We ran r²SCAN with HSE06 band edges on Cl on O's site in BiB3O6 (space group Pca21) (site 4a at 0.21 0.31 0.54) (remark: further charges may be stable) and found that its PL FWHM (300 K, hole capture, initial charge 0) is 0.68 eV.
We ran r²SCAN+rVV10 on cotunnite-type BaBrCl (101) (Br-terminated, with Ba beneath) and found that its surface energy is 0.40 J/m^2.
When a substitutional F impurity at the O site (F_{O}) in monoclinic SrLaMgTaO₆ (space group Pc) (site 2a at 0.0 0.48 0.79) is calculated with r²SCAN with HSE06 band edges (remark: further charges may be stable), the number of unpaired electrons per defect of charge +1 is 0.00 and the number of unpaired electrons per defect of charge 0 is 1.
We ran DD-RSH-CAM on a H interstitial (Hᵢ) in monoclinic ScGa₇N₈ (space group Cm) and found that its transition level (−/+) above Ev is 3.43 eV and its transition level (−/+) below Ec is 0.33 eV.